First-principles data

GaFrGe in P-6m2, hexagonal by DFT-r2SCAN -> avg. Bader charge (Fr) 0.69 e, avg. Bader charge (Ga) 0.07 e, avg. Bader charge (Ge) -0.76 e
Y8Se in P-62m by DFT-r2SCAN -> avg. Bader charge (Y) 0.26 e, avg. Bader charge (Se) -1.67 e
InAu6Sb in P4/mmm, tetragonal by DFT-r2SCAN -> avg. Bader charge (Au) -0.24 e, avg. Bader charge (In) 0.95 e, avg. Bader charge (Sb) 0.51 e
ScRuPdAl in F-43m by DFT-r2SCAN -> avg. Bader charge (Sc) 1.56 e, avg. Bader charge (Ru) -1.63 e, avg. Bader charge (Pd) -1.46 e, avg. Bader charge (Al) 1.53 e
Nb2K4S11 in Pca2_1, orthorhombic by r2SCAN+rVV10 -> avg. Bader charge (K) 0.84 e, avg. Bader charge (Nb) 1.97 e, avg. Bader charge (S) -0.66 e
AuPd5Ca6 in Immm, orthorhombic by DFT-r2SCAN -> avg. Bader charge (Ca) 1.34 e, avg. Bader charge (Pd) -1.35 e, avg. Bader charge (Au) -1.33 e
InCo2MnC in P4/mmm, tetragonal by DFT-r2SCAN -> avg. Bader charge (Mn) 0.69 e, avg. Bader charge (Co) 0.26 e, avg. Bader charge (In) 0.19 e, avg. Bader charge (C) -1.40 e
SnIn5 in C2/m, monoclinic by DFT-r2SCAN -> avg. Bader charge (In) 0.03 e, avg. Bader charge (Sn) -0.16 e
Ir2La2Si in C2/c, monoclinic by DFT-r2SCAN -> avg. Bader charge (La) 1.41 e, avg. Bader charge (Ir) -1.52 e, avg. Bader charge (Si) 0.21 e
C2H10N2Nd2O16S4 in P-1, triclinic by r2SCAN+rVV10 -> avg. Bader charge (N) -1.14 e, avg. Bader charge (H) 0.34 e, avg. Bader charge (Nd) 2.37 e, avg. Bader charge (C) 0.31 e, avg. Bader charge (S) 4.08 e, avg. Bader charge (O) -1.43 e
C5H8O3S in P-1, triclinic by r2SCAN+rVV10 -> avg. Bader charge (C) 0.13 e, avg. Bader charge (H) 0.09 e, avg. Bader charge (O) -1.32 e, avg. Bader charge (S) 2.58 e
Zn4Sc in I4/mmm, tetragonal by DFT-r2SCAN -> avg. Bader charge (Sc) 1.56 e, avg. Bader charge (Zn) -0.39 e
AgZn3Al4 in C2/m by DFT-r2SCAN -> avg. Bader charge (Ag) -0.44 e, avg. Bader charge (Zn) -0.28 e, avg. Bader charge (Al) 0.32 e
SnInNi2Ba in P4/nmm, tetragonal by DFT-r2SCAN -> avg. Bader charge (Ba) 1.22 e, avg. Bader charge (Ni) -0.51 e, avg. Bader charge (In) 0.00 e, avg. Bader charge (Sn) -0.19 e
Pt12Pd3Ir in P4/mmm, tetragonal by DFT-r2SCAN -> avg. Bader charge (Ir) 0.19 e, avg. Bader charge (Pd) 0.17 e, avg. Bader charge (Pt) -0.06 e
MgP6N12H4 in Cmce, orthorhombic by DFT-r2SCAN -> avg. Bader charge (Mg) 1.76 e, avg. Bader charge (P) 3.66 e, avg. Bader charge (N) -2.13 e, avg. Bader charge (H) 0.46 e